reduced-density amorphous InGaZnO4 (ρ = 5.53 g cm⁻³), O atom (bonded to 2 In and 1 Zn; 2.71 Å from the defect) at an O vacancy holding one H (charge -1; as H on metal; the missing O was bonded to 1 In and 2 Ga; nearest metals Ga at 1.6 Å, In at 2.1 Å, Ga at 2.5 Å, Zn at 3.4 Å and In at 3.5 Å) by LAK on r²SCAN geometries (remark: such values missed their lab check; a learned potential made the glass; metals trap two of the electrons, and in HSE06 such forms are almost never as stable as charge +1; includes a lasting rearrangement of the glass) => nuclear quadrupole coupling constant C_Q of ¹⁷O -3.60 MHz